Calculated properties

We ran r2SCAN on Ag6Au2Ga (C2/m) and found that its interband ε2 (3 eV) is 4.6 and its interband ε2 (5 eV) is 3.9.

We ran r2SCAN on Ir1 Ni1 Si1 (Pnma) and found that its interband ε2 (0.5 eV) is 59, its interband ε2 (0.75 eV) is 47, its interband ε2 (1 eV) is 39, its interband ε2 (1.25 eV) is 37, its interband ε2 (1.5 eV) is 32 and its interband ε2 (2 eV) is 24.

When P2 Ti1 W1 (Imm2) is calculated with r2SCAN, the interband ε2 (3 eV) is 15 and the interband ε2 (5 eV) is 14.

We ran r2SCAN on Bi1 Mg4 N1 Sb1 (Cmcm) and found that its interband ε2 (3 eV) is 9.5 and its interband ε2 (5 eV) is 13.

We ran r2SCAN on Ir2 Rh7 (P3̄1m) and found that its interband ε2 (3 eV) is 16 and its interband ε2 (5 eV) is 4.0.

We ran r2SCAN on Y3PdPtAgIn3 (P-6) and found that its interband ε2 (0.5 eV) is 20, its interband ε2 (0.75 eV) is 16, its interband ε2 (1 eV) is 24, its interband ε2 (1.25 eV) is 40, its interband ε2 (1.5 eV) is 30 and its interband ε2 (2 eV) is 21.

We ran r2SCAN on Zr2Ni3Pt3 (Pmmm) and found that its interband ε2 (3 eV) is 29 and its interband ε2 (5 eV) is 8.0.

When Ca2Cu3AgGe4 (P-4m2) is calculated with r2SCAN, the interband ε2 (3 eV) is 8.1 and the interband ε2 (5 eV) is 7.5.

When YZnTe2 (Amm2) is calculated with r2SCAN+rVV10, the interband ε2 (0.5 eV) is 0.00, the interband ε2 (0.75 eV) is 0.00, the interband ε2 (1 eV) is 0.02, the interband ε2 (1.25 eV) is 0.31, the interband ε2 (1.5 eV) is 2.3 and the interband ε2 (2 eV) is 7.2.

When Al5 In1 Sc2 (Amm2) is calculated with r2SCAN, the interband ε2 (3 eV) is 20 and the interband ε2 (5 eV) is 9.4.

When La1 Rh6 Sb4 (P6̄m2) is calculated with r2SCAN, the interband ε2 (0.5 eV) is 29, the interband ε2 (0.75 eV) is 27, the interband ε2 (1 eV) is 23, the interband ε2 (1.25 eV) is 22, the interband ε2 (1.5 eV) is 23 and the interband ε2 (2 eV) is 22.

We ran r2SCAN on Ti5Ge2Bi (I4/mcm) and found that its interband ε2 (0.5 eV) is 57, its interband ε2 (0.75 eV) is 33, its interband ε2 (1 eV) is 24, its interband ε2 (1.25 eV) is 21, its interband ε2 (1.5 eV) is 20 and its interband ε2 (2 eV) is 18.

We ran r2SCAN on Mg2 Rh2 Zn3 (C2/m) and found that its interband ε2 (3 eV) is 10 and its interband ε2 (5 eV) is 7.2.

When In3 La4 Rh1 (P4/mmm) is calculated with r2SCAN, the interband ε2 (3 eV) is 12 and the interband ε2 (5 eV) is 7.4.

We ran r2SCAN on Al2 Au1 Rh1 (Cm) and found that its interband ε2 (3 eV) is 16 and its interband ε2 (5 eV) is 11.

When YNi4Ga (Cmmm) is calculated with r2SCAN, the interband ε2 (0.5 eV) is 95, the interband ε2 (0.75 eV) is 61, the interband ε2 (1 eV) is 44, the interband ε2 (1.25 eV) is 32, the interband ε2 (1.5 eV) is 25 and the interband ε2 (2 eV) is 19.

When Ca2 Mg1 Pt2 Sn3 (Cm) is calculated with r2SCAN, the interband ε2 (0.5 eV) is 41, the interband ε2 (0.75 eV) is 33, the interband ε2 (1 eV) is 28, the interband ε2 (1.25 eV) is 20, the interband ε2 (1.5 eV) is 19 and the interband ε2 (2 eV) is 17.

When Al1 Sn4 (P2/c) is calculated with r2SCAN, the interband ε2 (0.5 eV) is 194, the interband ε2 (0.75 eV) is 135, the interband ε2 (1 eV) is 81, the interband ε2 (1.25 eV) is 59, the interband ε2 (1.5 eV) is 41 and the interband ε2 (2 eV) is 23.

We ran r2SCAN+rVV10 on AgBi2 (C2/m) and found that its interband ε2 (0.5 eV) is 33, its interband ε2 (0.75 eV) is 32, its interband ε2 (1 eV) is 29, its interband ε2 (1.25 eV) is 27, its interband ε2 (1.5 eV) is 27 and its interband ε2 (2 eV) is 17.

We ran r2SCAN on Hf1 Pt9 Sn2 (P4/mmm) and found that its interband ε2 (0.5 eV) is 17, its interband ε2 (0.75 eV) is 19, its interband ε2 (1 eV) is 24, its interband ε2 (1.25 eV) is 32, its interband ε2 (1.5 eV) is 34 and its interband ε2 (2 eV) is 37.

When TaNbMnRu (P4mm) is calculated with r2SCAN, the interband ε2 (0.5 eV) is 81, the interband ε2 (0.75 eV) is 61, the interband ε2 (1 eV) is 32, the interband ε2 (1.25 eV) is 22, the interband ε2 (1.5 eV) is 24 and the interband ε2 (2 eV) is 27.

When Ge1 Rh1 Zn1 (I4/mmm) is calculated with r2SCAN, the interband ε2 (0.5 eV) is 45, the interband ε2 (0.75 eV) is 29, the interband ε2 (1 eV) is 21, the interband ε2 (1.25 eV) is 19, the interband ε2 (1.5 eV) is 17 and the interband ε2 (2 eV) is 22.

We ran r2SCAN on As1 Ge2 Pd8 (Immm) and found that its interband ε2 (3 eV) is 11 and its interband ε2 (5 eV) is 6.5.

When Fe1 Rh4 Sn1 Zn2 (P4/mmm) is calculated with r2SCAN, the interband ε2 (3 eV) is 16 and the interband ε2 (5 eV) is 6.7.

When As2 Cu1 Sr1 (Cmcm) is calculated with r2SCAN, the interband ε2 (3 eV) is 8.0 and the interband ε2 (5 eV) is 7.9.

When RuPt4 (R-3m) is calculated with r2SCAN, the interband ε2 (0.5 eV) is 216, the interband ε2 (0.75 eV) is 126, the interband ε2 (1 eV) is 87, the interband ε2 (1.25 eV) is 47, the interband ε2 (1.5 eV) is 33 and the interband ε2 (2 eV) is 25.

When Dy1 Pd2 Si1 (Pnma) is calculated with r2SCAN, the interband ε2 (3 eV) is 11 and the interband ε2 (5 eV) is 7.3.

We ran r2SCAN on As1 Mg2 Pd8 (P4/mmm) and found that its interband ε2 (3 eV) is 11 and its interband ε2 (5 eV) is 4.9.

When Pd1 Se2 Sn1 (Pmn2₁) is calculated with r2SCAN, the interband ε2 (3 eV) is 16 and the interband ε2 (5 eV) is 7.3.

When Ba3 Ge2 Pd4 (C2/m) is calculated with r2SCAN, the interband ε2 (3 eV) is 7.5 and the interband ε2 (5 eV) is 5.8.

When Mo2 Ta1 V5 (I4/mmm) is calculated with r2SCAN, the interband ε2 (3 eV) is 22 and the interband ε2 (5 eV) is 15.

We ran r2SCAN on Cu9 Pd2 Rh1 (P4/mmm) and found that its interband ε2 (0.5 eV) is 42, its interband ε2 (0.75 eV) is 30, its interband ε2 (1 eV) is 27, its interband ε2 (1.25 eV) is 24, its interband ε2 (1.5 eV) is 23 and its interband ε2 (2 eV) is 17.